{"compound": "Pca2_1 HfO₂ (100) slab in vacuum (4 cation layers)", "system": "unpassivated film, lattice optimized in the film plane, pre-relaxation areas, c is the polar axis", "method": "r2SCAN+rVV10", "remark": "not checked against measurements; the film left that phase as it relaxed, and what it became depends on the search", "spacing between cation layers 1 and 2 (counted from the surface, mean of both faces) [Å]": 2.434, "spacing between cation layers 2 and 3 (counted from the surface, mean of both faces) [Å]": 2.749}
{"compound": "a free-standing (100) film of 8 cation layers cut from tetragonal (P42/nmc) ZrO2", "system": "indexed on a 3.6 × 3.6 × 5.2 Å cell, with 1 × (O replaced by 2 Cl) on each face per 37 Å² cell", "method": "r2SCAN+rVV10", "remark": "not checked against measurements", "spacing between cation layers 1 and 2 (counted from the surface, mean of both faces) [Å]": 1.563, "spacing between cation layers 2 and 3 (counted from the surface, mean of both faces) [Å]": 1.936, "spacing between cation layers 3 and 4 (counted from the surface, mean of both faces) [Å]": 1.750, "spacing between cation layers 4 and 5 (counted from the surface, mean of both faces) [Å]": 1.837}